{"formula": "Ir5CuLa12O36", "sg": "#2", "xc": "r2SCAN", "ρ_calc [g/cc]": 6.94, "E_hull (compound itself excluded from the hull) [meV per atom]": 40, "cohesive energy per atom [eV/atom]": 5.91, "density of states at the Fermi energy [per eV per atom]": 0.19}
{"formula": "VNb2Hf3Ge3", "sg": "#193", "case": "spin-unpolarized", "xc": "r2SCAN", "ρ_calc [g/cc]": 10.53, "cohesive energy per atom [eV/atom]": 5.78, "density of states at the Fermi energy [per eV per atom]": 0.639}
{"formula": "Sn4Co7Zr4", "sg": "#160", "xc": "r2SCAN", "ρ_calc [g/cc]": 8.62, "E_hull (compound itself excluded from the hull) [meV per atom]": 9, "cohesive energy per atom [eV/atom]": 4.99, "density of states at the Fermi energy [per eV per atom]": 0.30}
{"formula": "LaNi2Zn3", "sg": "P6/mmm", "xc": "r2SCAN", "ρ_calc [g/cc]": 7.79, "E_hull (compound itself excluded from the hull) [meV per atom]": -4, "cohesive energy per atom [eV/atom]": 3.31, "density of states at the Fermi energy [per eV per atom]": 0.68}
{"formula": "LiSrCu7Mn3Ge4Se16", "sg": "P1", "xc": "r2SCAN", "ρ_calc [g/cc]": 5.07, "E_hull (compound itself excluded from the hull) [meV per atom]": 54, "cohesive energy per atom [eV/atom]": 3.57}
{"formula": "KY6Si7", "sg": "Cmcm", "xc": "r2SCAN", "ρ_calc [g/cc]": 3.99, "E_hull (compound itself excluded from the hull) [meV per atom]": 27, "cohesive energy per atom [eV/atom]": 4.93, "density of states at the Fermi energy [per eV per atom]": 0.47}
{"formula": "NiScC2", "sg": "#38", "xc": "r2SCAN", "ρ_calc [g/cc]": 5.01, "E_hull (compound itself excluded from the hull) [meV per atom]": -11, "cohesive energy per atom [eV/atom]": 6.36, "density of states at the Fermi energy [per eV per atom]": 0.29}
{"formula": "Mo6HfTl8O24", "sg": "#12", "xc": "r2SCAN", "ρ_calc [g/cc]": 6.63, "E_hull (compound itself excluded from the hull) [meV per atom]": 0, "cohesive energy per atom [eV/atom]": 5.14}
{"formula": "magnesium selenide (MgSe)", "sg": "#129", "xc": "r2SCAN+rVV10", "ρ_calc [g/cc]": 3.61, "E_hull (compound itself excluded from the hull) [meV per atom]": 157, "cohesive energy per atom [eV/atom]": 3.58, "experiment": "MgSe (cubic): density 4.2 g/cm³; MgSe (phase not stated): cohesive energy 662 kJ/mol (heats of formation)"}
{"formula": "Ac3NaGeS3", "sg": "#221", "xc": "r2SCAN", "ρ_calc [g/cc]": 6.04, "E_hull (compound itself excluded from the hull) [meV per atom]": 2, "cohesive energy per atom [eV/atom]": 4.94, "density of states at the Fermi energy [per eV per atom]": 0.05}
{"formula": "Mo3Zn2O8", "sg": "#186", "xc": "r2SCAN+U", "ρ_calc [g/cc]": 6.35, "E_hull (compound itself excluded from the hull) [meV per atom]": 94}
{"formula": "Re4Cr4Mo4Si23", "sg": "#5", "xc": "r2SCAN", "ρ_calc [g/cc]": 7.33, "E_hull (compound itself excluded from the hull) [meV per atom]": 62, "cohesive energy per atom [eV/atom]": 5.29}
{"formula": "MnP2O7", "sg": "#2", "xc": "r2SCAN+U", "ρ_calc [g/cc]": 3.22, "E_hull (compound itself excluded from the hull) [meV per atom]": -22}
{"formula": "WTaCN", "sg": "#8", "xc": "r2SCAN", "ρ_calc [g/cc]": 15.25, "E_hull (compound itself excluded from the hull) [meV per atom]": 88, "cohesive energy per atom [eV/atom]": 7.76, "density of states at the Fermi energy [per eV per atom]": 0.08}
{"formula": "Li3TaO4", "sg": "I-43m", "xc": "r2SCAN", "ρ_calc [g/cc]": 5.95, "E_hull (compound itself excluded from the hull) [meV per atom]": -25, "cohesive energy per atom [eV/atom]": 5.72}
{"formula": "ZrGaSe", "sg": "#129", "xc": "r2SCAN", "ρ_calc [g/cc]": 6.85, "E_hull (compound itself excluded from the hull) [meV per atom]": 33, "cohesive energy per atom [eV/atom]": 4.77, "density of states at the Fermi energy [per eV per atom]": 0.49}
{"formula": "AgO", "sg": "I41/a", "xc": "r2SCAN", "ρ_calc [g/cc]": 7.65, "E_hull (compound itself excluded from the hull) [meV per atom]": -33, "cohesive energy per atom [eV/atom]": 3.01, "experiment": "AgO (P21/c): density 7.4 g/cm³ (pycnometer)"}
{"formula": "Ca2PN3", "sg": "#36", "xc": "r2SCAN", "ρ_calc [g/cc]": 3.08, "cohesive energy per atom [eV/atom]": 4.88}
{"formula": "Bi2SnPt3", "sg": "#194", "xc": "r2SCAN+rVV10", "ρ_calc [g/cc]": 14.23, "E_hull (compound itself excluded from the hull) [meV per atom]": 27, "cohesive energy per atom [eV/atom]": 4.85, "density of states at the Fermi energy [per eV per atom]": 0.41}
{"formula": "Ba3Si4C6", "sg": "#191", "xc": "r2SCAN", "ρ_calc [g/cc]": 4.10, "E_hull (compound itself excluded from the hull) [meV per atom]": 52, "cohesive energy per atom [eV/atom]": 5.69, "density of states at the Fermi energy [per eV per atom]": 0.36}
{"formula": "K2TeSe3", "sg": "P213", "xc": "r2SCAN+rVV10", "ρ_calc [g/cc]": 3.66, "E_hull (compound itself excluded from the hull) [meV per atom]": 64, "cohesive energy per atom [eV/atom]": 2.85}
{"formula": "InLaSeS2", "sg": "#62", "xc": "r2SCAN+rVV10", "ρ_calc [g/cc]": 5.39, "E_hull (compound itself excluded from the hull) [meV per atom]": 53, "cohesive energy per atom [eV/atom]": 4.73}
{"formula": "Zn3RaSe4", "sg": "#152", "xc": "r2SCAN+rVV10", "ρ_calc [g/cc]": 5.86, "E_hull (compound itself excluded from the hull) [meV per atom]": 45, "cohesive energy per atom [eV/atom]": 3.34}
{"formula": "CdTe", "sg": "P6422", "xc": "r2SCAN+rVV10", "ρ_calc [g/cc]": 6.47, "E_hull (compound itself excluded from the hull) [meV per atom]": 72, "cohesive energy per atom [eV/atom]": 2.36, "experiment": "CdTe (F-43m): density 5.851 g/cm³ (single crystal), cohesive energy 2.2 eV per atom"}
{"formula": "PdGeAs", "sg": "#198", "xc": "r2SCAN", "ρ_calc [g/cc]": 7.62, "E_hull (compound itself excluded from the hull) [meV per atom]": 134, "cohesive energy per atom [eV/atom]": 3.80, "density of states at the Fermi energy [per eV per atom]": 0.64}
{"formula": "sulvanite-type Cu3VTe4", "sg": "P-43m", "xc": "r2SCAN", "ρ_calc [g/cc]": 6.06, "E_hull (compound itself excluded from the hull) [meV per atom]": -49, "cohesive energy per atom [eV/atom]": 3.48}
{"formula": "Sn3Ta2Ti4C4", "sg": "#160", "xc": "r2SCAN", "ρ_calc [g/cc]": 8.46, "E_hull (compound itself excluded from the hull) [meV per atom]": 32, "cohesive energy per atom [eV/atom]": 6.47, "density of states at the Fermi energy [per eV per atom]": 0.30}
{"formula": "Ga2NiSe4", "sg": "#164", "xc": "r2SCAN+rVV10", "ρ_calc [g/cc]": 5.42, "E_hull (compound itself excluded from the hull) [meV per atom]": -12, "cohesive energy per atom [eV/atom]": 3.72}
{"formula": "Mg2Rb3BrCl6", "sg": "#123", "xc": "r2SCAN+rVV10", "ρ_calc [g/cc]": 3.00, "E_hull (compound itself excluded from the hull) [meV per atom]": 29, "cohesive energy per atom [eV/atom]": 3.50}
{"formula": "Heusler SnTiPd2", "xc": "r2SCAN", "ρ_calc [g/cc]": 9.52, "E_hull (compound itself excluded from the hull) [meV per atom]": 25, "cohesive energy per atom [eV/atom]": 4.62, "density of states at the Fermi energy [per eV per atom]": 0.57}
{"formula": "AgPd7O12", "sg": "P2/m", "xc": "r2SCAN+U", "ρ_calc [g/cc]": 7.60, "E_hull (compound itself excluded from the hull) [meV per atom]": 38}
{"formula": "SbSeBr", "sg": "P-3m1", "xc": "r2SCAN+D4", "ρ_calc [g/cc]": 5.13, "E_hull (compound itself excluded from the hull) [meV per atom]": 45, "experiment": "SbSeBr (Pnma): density 5.57 g/cm³ (298 K, X-ray)"}